Computed values

CaHfBr6 (R-3, #148) by r²SCAN+rVV10 → calculated band gap 3.44 eV
MgNiGe (Pnma, #62) by r2SCAN meta-GGA → mean absorption of a small sphere in water from 700 to 1350 nm 4.9 μm² per μm³, mean absorption of a small sphere in water from 400 to 700 nm 20.4 μm² per μm³
Sr3Cu2Be2As4 (P-3m1) by r2SCAN meta-GGA → density 5.06 g/cm³, energy above competing phases 32 meV/atom, cohesive energy 3.75 eV/atom, states at Fermi level 0.04 per eV per atom
K3BiS3 (P213) by GGA-PBEsol → change of the mean refractive index with pressure 68.86 10⁻³ per GPa, largest stress-optic coefficient 36.06 per TPa, largest acousto-optic figure of merit for longitudinal sound 117.94 10⁻¹⁵ s³/kg, largest Brillouin figure n⁷p²/ρv 913.3 10⁻⁹ m² s/kg
ordered K0.5Li0.5N3 (I222, #23) by the learned potential PET-MAD → height above the crystal of the lowest other structure found, in a learned potential at its own relaxed structures -56 meV per atom
TiS2 (R-3m, #166) by r²SCAN+D4 → density-of-states mass of the electrons 2.33 mₑ, electrons' least distance to the next band, among the states near their edge 1.39 eV, electron mass in the lightest direction 0.53 mₑ, electron mass in the heaviest direction 2.06 mₑ, electrons' distance to the next band at their edge 1.49 eV, density-of-states mass of the holes 0.83 mₑ; vs observed: TiS2 (C6, P-3m1): electron mass 1.5 m_e (single crystal, 9e+20 carriers per cm³, 298 K, n-type, Ti-rich)
Rb3Cl2 (P-3m1) by GGA-PBE → volume 47.6 Å³/atom
ordered LiRhSe1.5S0.5 (P3m1, #156) by r²SCANh → calculated band gap 1.49 eV
BiNbSe2 (P-6m2, #187) by r²SCAN+rVV10 → density 7.93 g/cm³, energy above competing phases 4 meV/atom, cohesive energy 4.43 eV/atom, states at Fermi level 0.25 per eV per atom
ThSbTe2 (Cmcm), wavelength: 800, thickness: 10 by GGA-PBEsol → chroma C* 4, share of sunlight that a flat surface absorbs 47 %, transmittance of daylight through a film 10 nm thick 31 %, width of the hyperbolic range of photon energy 0.98 eV, contrast of the reflectance between polarisations at 800 nm 21 points
Li2Mg3As3 (I-4m2) by phonons alone in r²SCAN, at 300 K → mean free path of electrons at 300 K in r2SCAN 3.8 nm
Rh2Pt (Pnma, #62) by r2SCAN meta-GGA → volume 14.2 Å³/atom
CsNbN2 (I-42d) by r²SCAN+rVV10 → volume 20.9 Å³/atom
ScRh4Ir (C2/m, #12), wavelength: 633, thickness: 10 by GGA-PBEsol → least plasma energy over polarisations 4.34 eV, ratio of the second-greatest to the greatest of the three principal plasma energies 0.98, reflectance at 633 nm 76 %, plasmonic quality −ε1/ε2 at 633 nm 0.81, lightness L* 89, redness a* -2
ilmenite-type TiSnO3 (R-3, #148) by r²SCAN+rVV10 → calculated Kane energy of the transition across the least direct gap 1.04 eV
ScBe2H (P-6m2, #187) by r2SCAN meta-GGA → energy of formation -0.15 eV/atom
KNi2As2 (I4/mmm, #139) by GGA-PBEsol → net moment 0.00 μB/atom
Ti3Sn4Ge2F24 (C2, #5) by HSE06 hybrid DFT → calculated least direct gap 4.18 eV
RbNaZrSe3 (C2/c, #15) by r²SCAN+rVV10 → volume 30.1 Å³/atom
YCdSn3P5 (R3m, #160) by r²SCAN, for the best-conducting or the mean polarisation → energy of the lowest plasmon for the best-conducting or the mean polarisation 16.33 eV
NaZrHO2 (P4mm, #99) by r²SCAN+rVV10 → energy of formation -2.22 eV/atom
U4NiGa12 (Im-3m) by r2SCAN meta-GGA → net moment 0.00 μB/atom
ZrSnS4 (P-3m1, #164), gap: HSE06, wavelength: 589, thickness: 500 by r²SCAN+rVV10 with independent particles and HSE06's gap → spread of the onset of absorption between polarisations 0.02 eV, absorption coefficient at 589 nm 0.00 per μm, limiting solar efficiency of a film 500 nm thick 8.3 %, electronic permittivity by independent particles 7.62
K3(CO3)F (R3m, #160) by r2SCAN meta-GGA (remark: without LO-TO splitting) → top optical phonon 1382 cm-1